TaMo6 [R-3m]; PET-MAD-S 1.6 (machine-learned potential); incompressibility: 175 GPa
tetragonal MoN₄Ti₄ [I4/m]; PET-MAD-S 1.6 (machine-learned potential); incompressibility: 249 GPa
Mn2Pt6Ni [Fmmm], (001) surface, 5.8 Å film; HSE (remark: not the ground state; doubtful); work function: 4.98 eV
orthorhombic B₄Co₂Ta [Immm], neutral Va_Ta center, 35-atom simulation cell; HSE; D(E) averaged from about 0.4 eV below to about 0.4 eV above EF: 0.207 states/eV per atom
monoclinic Br₆GeMn₂ [C2/m], 2D form, 2-layer slab; vdW-DF-C09; directionally averaged hole effective mass (harmonic mean): 0.854 m_0; maximum local spin moment: 4.481 μB
zinc-blende tin carbide, neutral C_Sn center, 32-atom supercell, C-rich conditions; PET-OMat-S (machine-learned potential); defect formation energy: 5.08 eV
trigonal GaIn₄N₆Sc [P3], Ge_In center (site 1 of 2), on 1 of 12 sublattice sites; vdW-DF2; computed width of the largest electronic gap close to EF: 0.899 eV; computed E_gap (HOMO-LUMO): 0.000 eV
trirutile O₆Ta₂V, Li_Ta center, on 1 of 8 sublattice sites; r²SCAN (remark: not the ground state); computed width of the largest electronic gap close to EF: 1.305 eV
(101̄0)-oriented trigonal Cu₃Ni₆SbSn₂ surface [P3̄m1], 3.6-Å-thick slab; optPBE-vdW (remark: doubtful: it includes the strain energy of another functional's geometry); surface energy: 1.38 J/m2
Ga2B5N6As [Cm], neutral N vacancy (site 5 of 6), 42-atom cell; r²SCAN (remark: doubtful: the result may have an error that comes from the set-up or the analysis); average outward breathing displacement of the defect's nearest neighbours: 0.121 Å
orthorhombic CoGeNi₃Si₃ [Pmm2], Au_Ni center (10-fold site), on 1 of 12 sublattice sites; r2SCAN+rVV10; D(E) averaged from about 0.4 eV below to about 0.4 eV above EF: 0.194 states/eV per atom
monoclinic S₄Se₄VW₃ [Cm], neutral Va_W center (site 1 of 3), 24-atom simulation cell; rVV10; D(E) averaged from about 0.4 eV below to about 0.4 eV above EF: 0.489 states/eV per atom
monoclinic O₆RuSr₂Zn [C2/m], K_Sr center, on 1 of 8 sublattice sites; r²SCAN; cell parameter a: 9.629 Å; unit cell dimension b: 5.558 Å; unit-cell edge length c: 5.612 Å; average distance from the impurity site to the 12 nearest atoms: 2.851 Å; relative variation of the volume per atom: -0.045 %
tetragonal AgC₂Cs [P4₂/mmc], neutral Hᵢ center, 32-atom simulation cell; LDA; net spin magnetic moment per cell: 1 μB; maximum local spin moment: 0.439 μB
trigonal HfTa₃V₈ [P3m1], neutral vanadium-on-Ta antisite (next to 1 Hf, 3 Ta and 12 V), 36-atom simulation cell; SOGGA; D(E) averaged from about 0.4 eV below to about 0.4 eV above EF: 1.256 states/eV per atom
orthorhombic Al₂InN₄Sc [Pmm2], Cd_Al center (site 1 of 2), on 1 of 8 sublattice sites; LDA (remark: doubtful: it includes the strain energy of another functional's geometry); substitution energy E_sub: 5.31 eV
(112̄0)-oriented rhombohedral In₅NP₂Sb₂ surface [R3m], 6.3-Å-thick slab; GGA-PBEsol (remark: doubtful: the cells may differ in a second way, such as a distortion that only some of them made, so their differences needn't come from the stated change); computed E_gap: 0.55 eV
hexagonal As₄Co₆Hf [P6̄m2], Bi_As center (9-fold site), on 1 of 12 sublattice sites; LDA; D(E) averaged from about 0.4 eV below to about 0.4 eV above EF: 0.759 states/eV per atom; net spin magnetic moment per cell: 0.010 μB; maximum local spin moment: 0.002 μB
Hf3PtS4Se4 [Cm], neutral Se vacancy (site 3 of 4), 24-atom cell; B3LYP; computed width of the largest electronic gap close to EF: 0.763 eV; computed E_gap (HOMO-LUMO): 0.763 eV
cubic Cr₂GaSe₄ [Fd3̄m]; LDA; D(E) averaged from about 0.4 eV below to about 0.4 eV above EF: 0.346 states/eV per atom; spin polarisation in the vicinity of the Fermi level: 23.95 %; maximum local spin moment: 3.345 μB
monoclinic HfO₃Zr [C2/m]; r²SCAN; D(E) averaged from about 0.4 eV below to about 0.4 eV above EF: 0.264 states/eV per atom
cubic MoV₃ [Fm3̄m], neutral Va_V center (next to 4 Mo and 4 V), 32-atom supercell, V-rich conditions; mBEEF (remark: doubtful: it includes the strain energy of another functional's geometry); defect formation energy: 2.84 eV
MgHf3N [Cmcm], (110) surface, 9.4 Å film; HSE; work function: 3.19 eV
trigonal SeTaTe [P3m1], 2D form, 1L nanosheet; rev-vdW-DF2; D(E) averaged from about 0.2 eV below to about 0.2 eV above EF: 0.721 states/eV per atom